{"formula": "InGaZnO4 (amorphous, low density, 5.53 g/cm³)", "case": "Ga atom (bonded to 4 O; 3.45 Å from the defect) at an O vacancy holding one H (charge -1; as H on metal; the missing O was bonded to 2 In and 1 Ga; nearest metals Ga at 2.0 Å, In at 2.6 Å, In at 2.9 Å, Ga at 2.9 Å and Zn at 3.3 Å)", "xc": "r²SCAN", "remark": "such values missed their lab check; a learned potential made the glass; metals trap two of the electrons, and in HSE06 such forms are almost never as stable as charge +1", "C_Q (e²qQ/h) of ⁷¹Ga [MHz]": 10.1, "asymmetry parameter of the nuclear quadrupole interaction": 0.72}
{"formula": "Mo(110) surface alloy with 25 at.% Ga in the outermost layer", "xc": "RPBE", "remark": "the added element's arrangement is assumed", "E_vac − EF [eV]": 4.3}
{"formula": "α-cristobalite SiO2(101) with 4.9 Q³ silanols/nm²", "case": "surface O atom (bonded to Si, and to Si of the adsorbate; 0.1 Å above the adsorbate-free surface's top heavy atom) beside the adsorbed product of the step O-SiH(NMe2)2* → O-SiH2(NMe2)* + MeN=CH2 (earlier: SiH(NMe2)3 binds at O-H and loses NMe2 as HNMe2), adsorbate coverage of 0.61 per nm²", "xc": "PBEsol ΔSCF on r2SCAN+rVV10 geometries", "remark": "its lab check passed, but had no case like this; the product may have lower forms", "BE(O 1s) relative to E_vac of the surface prior to adsorption (single-line experimental calibration) [eV]": 538.04, "O 1s relative binding energy (substrate line set to zero) [eV]": 0.10}
{"formula": "a-HfO2 with an OH site density of 6.7 sites/nm²", "case": "reaction O-H* + Hf(NMe2)4 → O-Hf(NMe2)3* + HNMe2 (Hf(NMe2)4 = tetrakis(dimethylamido)hafnium) at a full inhibitor layer of chlorotrimethylsilane (bound by SiMe3Cl + H* → SiC3H9* + HCl; 2.5 per nm²), A = 1.19 nm², P = 10 Pa", "xc": "transition-state theory on HSE06-D3(BJ)//r2SCAN+rVV10", "remark": "not checked against measurements; a surface atom is drawn up, over an unknown barrier; from a constrained structure, not a true saddle; one patch of a glass that a learned potential made; the true top may be higher; with estimated vibrations", "Arrhenius activation energy of the surface reaction starting from the adsorbed state at 250 °C [eV]": 1.65, "log10 of the rate constant from the adsorbed state in s⁻¹ at 250 °C": -6.0, "common logarithm of the rate coefficient for the reverse process (per second) at 250 °C": 4.7, "base-10 logarithm of the reactive sticking coefficient, 250 °C": -16.2}